First-principles data

2H-MoS$_{2}$ in P6$_{3}$/mmc, titanium substituting for molybdenum next to fluorine substituting for sulfur, 2H polytype, at the measured lattice, charge -1, atom: Ti with 1 F at 2.17 Å and 5 S at 2.39 to 2.40 Å, part of the defect; r²SCAN ΔSCF (remark: such values missed their lab check, which had only other elements); core-level Ti 2p binding-energy shift (relative to Ti on Mo's site at charge -2): 0.73 eV; initial-state part of the Ti 2p shift (relative to Ti on Mo's site at charge -2): 0.79 eV; final-state (screening) part of the Ti 2p shift (relative to Ti on Mo's site at charge -2): -0.06 eV
amorphous In-Ga-O with In:Ga = 1:2, Ga atom (bonded to 4 O; 3.31 Å from the defect) at interstitial H (charge -1; as H on metal; nearest metals In at 1.8 Å, In at 1.9 Å, Ga at 2.6 Å, Ga at 3.0 Å and Ga at 3.1 Å); r2SCAN (remark: such values missed their lab check; a learned potential made the glass; usually not the lowest form at this charge; includes a lasting rearrangement of the glass); quadrupole coupling C_Q of ⁷¹Ga: 15.6 MHz; field-gradient asymmetry η: 0.60
substitutional F at the O site in a-InGaZnO with In:Ga:Zn = 10:1:1, O site with bonds to Ga (1.86, 1.87 Å) and Zn (1.97 Å) before defect formation, ε$_{F}$ at the CBM, μ = ½E(F$_{2}$) and ½E(O$_{2}$); r2SCAN (remark: a learned potential made the glass; not checked against measurements; one site in one model; includes a lasting rearrangement of the glass); formation energy (charge +1): -1.75 eV
interstitial hydrogen near the interface between HfO$_{2}$ and Ge(001), depth 5.3 Å into Ge measured from interface 2, the lower Ge(001) face facing HfO$_{2}$, 2 Ge bonding partners at charge +1, 1 Ge at charge -1; TASK (remark: one site in one model; a metastable level in HSE06; the same calculation in HSE06 missed its lab check); transition level above valence band of Ge (0/-1): 0.33 eV